{"compound": "monoclinic BiSSbTe2", "space_group": "#12", "system": "2D form, 1-layer-thick film", "method": "PBE0@PBE", "calculated band-gap energy [eV]": 1.77}